First-principles data

crystal & symmetry & case & functional & remark & result & measured \\
\hline
NiFe intermetallic & - & (001)-cut slab, around 9 Å thick, {110} surface in the parent cubic setting, substitutional Ru on the outermost Fe sites & DFT-r2SCAN & - & WF 4.3 eV & - \\
vanadium tin selenide VSnSe$_{4}$ & P2/m & bromine-for-selenium substitution ($\mathrm{Br_{Se}}$) (next to 2 Sn and 1 V), with 25% bromine & DFT-HSE06 & doubtful & total magnetic moment per cell 1.493 μB; largest atomic spin magnetic moment 1.770 μB & - \\
iron cobalt boride FeCoB & Ima2 & carbon-for-boron substitution ($\mathrm{C_{B}}$), with 25% carbon & DFT-r2SCAN & - & near-Fermi-level density of states (DOS, window half-width ≈ 0.4 eV) 0.525 states/eV per atom; near-E$_{F}$ spin polarization -50.23 %; total magnetic moment per cell 14.21 μB; largest atomic spin magnetic moment 2.382 μB & - \\
titanium molybdenum nitride TiMoN & C2/c & oxygen-for-nitrogen substitution ($\mathrm{O_{N}}$), 1-in-10 replacement & DFT-PBEsol & - & substitution energy -1.3 eV & - \\
NbW2MoSe8 & Pmm2 & neutral W vacancy (site 2 of 2), 24-atom cell & PBE+D3(BJ) & - & average outward relaxation of the first-neighbor shell around the defect -0.015 angstrom; max. displacement of host atoms 0.069 angstrom & - \\
alpha-PbO2-type GeO$_{2}$ & Pbcn & - & DFT-PBEsol & - & ρ 6.271 g cm⁻³; nearest-neighbor distance averaged over all atoms 1.875 angstrom; unit-cell parameter a 4.326 angstrom; unit-cell edge length b 5.346 angstrom; cell length c 4.792 angstrom; mean Ge–neighbor distance (6 nearest neighbors) 1.902 angstrom & GeO2 (amorphous): density 3.64 g/cm³ \\
CuPt-ordered AsIn$_{2}$P & - & germanium-for-indium substitution ($\mathrm{Ge_{In}}$) (next to 3 As and 1 P), 1-in-14 replacement & PET-MAD-S 1.6+D3(BJ) (machine-learned potential) & - & substitution energy 0.7 eV & - \\
Ga$_{6}$SeTe$_{5}$ & - & 2D form & CHGNet 0.3.0 (machine-learned potential) & - & average in-plane Young's modulus of the sheet 6.87 N/m & - \\